First-principles data

When Ru on the Cu site at the (101)[010] symmetric tilt grain boundary of θ-CuAl2 (boundary loaded with 1.08 solute atoms per nm²) is calculated with DFT-r2SCAN (remark: not checked against measurements; a lower structure of the clean boundary exists), the ΔE_seg, most stable site, referenced to the like site in bulk CuAl2 (negative for binding) is -0.27 eV.